Computed values

crystal & space group & case & method & remark & isotropic ¹⁷⁷Hf hyperfine coupling a [MHz] & axial ¹⁷⁷Hf hyperfine coupling b (A∥ = a + 2b) [MHz] \\
\hline
monoclinic HfO2 & P21/c & Ba on Hf's site next to interstitial Li, charge 0, spin 1/2, about C1 symmetry, nucleus: Hf with 7 O at 2.00 to 2.35 Å, 2.13 Å from the atom with the most spin & r2SCAN on HSE06 geometries & this charge is never the stable one; the isotropic part lacks core polarization & -14.2 & 0.49 \\